Calculated properties

[PBEsol] a 4-atom Ru cluster on bare TiN(111), ending in Ti, lowest form found, unreacted with the surface (remark: the same calculation in r2SCAN+rVV10 missed its lab check; includes a change of the slab's own moment; a larger cell may hold a lower, longer shape; the slab's magnetism may be an artefact): excess energy per atom relative to the bulk metal = 0.40 eV, average binding energy per atom of the supported cluster, free-atom reference (positive = bound) = 7.37 eV, energy required to break up into separate 2- and 2-atom clusters on the surface = -0.02 eV
[r2SCAN+rVV10] a 5-atom Ti cluster on Si(111), with one CH3 on each top Si atom, lowest form found, unreacted with the surface (remark: this method missed its lab check; may include a change of the surface itself; rests on an intact structure that is metastable against reacting with the surface): excess energy per atom relative to the bulk metal = 2.58 eV, average binding energy per atom of the supported cluster, free-atom reference (positive = bound) = 2.30 eV, energy required to break up into separate 3- and 2-atom clusters on the surface = 3.29 eV
[r2SCAN+rVV10] a 3-atom Ir cluster on α-cristobalite SiO2(101) with 4.9 F per nm², lowest form found, unreacted with the surface (remark: this method missed its lab check; rests on an intact structure that is metastable against reacting with the surface): excess energy per atom relative to the bulk metal = 4.42 eV, average binding energy per atom of the supported cluster, free-atom reference (positive = bound) = 3.16 eV